Computed values

a-InGaZnO (In:Ga:Zn = 1:4:1), Ga atom (bonded to 4 O; 2.46 Å from the defect) at interstitial H (charge -1; as a hydroxyl; nearest metals Ga at 2.4 Å, Ga at 2.4 Å, Ga at 2.5 Å, In at 2.7 Å and In at 2.9 Å); DFT-r2SCAN (remark: such values missed their lab check; a learned potential made the glass; metals trap two of the electrons, and in HSE06 such forms are almost never as stable as charge +1; includes a lasting rearrangement of the glass; the sign means little, as η is near 1); ⁷¹Ga quadrupolar coupling constant C_Q: 14.6 MHz; asymmetry parameter of the nuclear quadrupole interaction: 0.98
Si(111) with one Cl on each top Si atom, etch step (*Si)2SiCl2 + F2(g) → (*Si)SiCl2F + *SiF (F2 breaking the Si-Si back bond; once the site has reacted with 1 Cl2), surface unit cell of 1.15 nm²; r²SCAN+rVV10 (remark: not checked against measurements; an adsorbed atom starts beneath the surface; includes the strain of a crowded layer); energy of adsorption before the reaction step (negative if bound): -0.12 eV; energy change of reaction from isolated reactants to product, best site found: -7.93 eV